{"compound": "Sr2YZrO6", "space_group": "P21/c", "method": "r2SCAN", "mean phonon frequency (Sr) [cm-1]": 119, "mean phonon frequency (Y) [cm-1]": 168, "mean phonon frequency (Zr) [cm-1]": 145, "mean phonon frequency (O) [cm-1]": 334}